Calculated properties

Pt$_{2}$Ni$_{8}$Ge in C2/m, no. 12 by r2SCAN → nickel 3d density of states at the Fermi energy per eV per nickel atom 1.09, platinum 5d density of states at the Fermi energy per eV per platinum atom 0.64, germanium 4s density of states at the Fermi energy per eV per germanium atom 0.076, germanium 4p density of states at the Fermi energy per eV per germanium atom 0.23
Cu$_{3}$V$_{2}$F$_{12}$·12H$_{2}$O in P$\bar{1}$, no. 2 by HSE06 → maximum absolute local magnetic moment on V (atomic-sphere integration) 1.53 Bohr magnetons, maximum absolute local magnetic moment on Cu (atomic-sphere integration) 0.81 Bohr magnetons
Mo$_{2}$PmCsO$_{8}$ in P$\bar{3}$m1, no. 164 by HSE06 (remark: 4f levels left out) → theoretical min. direct gap 5.59 eV
Bi3FeCr2O12 in C2/c by r2SCAN+U → atomic volume 13.4 Å³/atom